Simulation summary

formula; space group; functional; R at λ = 450 nm [%]; R at λ = 550 nm [%]; R at λ = 633 nm [%]; R at λ = 650 nm [%]
BaAgAu3; Cmcm; r2SCAN; 50; 53; 55; 56